Gd₃NiAlS₇ in P6₃, #173 by r2SCAN shifted to the HSE06 gap → RI (long-wavelength limit) 2.48, ε∞ 6.15, index of refraction at 589 nm 2.61, birefringence in the long-wavelength limit 0.025, 589 nm birefringence 0.049, Abbe value 13
FeP2O7 in C2/m by r2SCAN+U shifted to the HSE06 gap → RI (long-wavelength limit) 1.79, ε∞ 3.19, index of refraction at 589 nm 2.05, birefringence in the long-wavelength limit 0.224, 589 nm birefringence 0.700, direct absorption edge (α = 1 μm⁻¹) 2.10 eV